Simulation summary

When KBa₁₆Ag₁₅Sb₁₅P (No. 187) is calculated with HSEsol, the net magnetic moment is 0.00 μB/atom. When GaSe (P-6m2) is calculated with r2SCAN, the density-of-states mass of the electrons is 0.14 mₑ, the density-of-states mass of the holes is 0.62 mₑ, the electrons' least distance to the next band, among the states near their edge is 0.80 eV, the electron mass in the lightest direction is 0.15 mₑ, the electron mass in the heaviest direction is 0.15 mₑ and the distance from the electrons' edge to the other spin's is 0.00 eV. Experiment gives GaSe (phase not stated) an electron mass of 0.5 m_e (in the basal plane, indirect-gap conduction band minimum).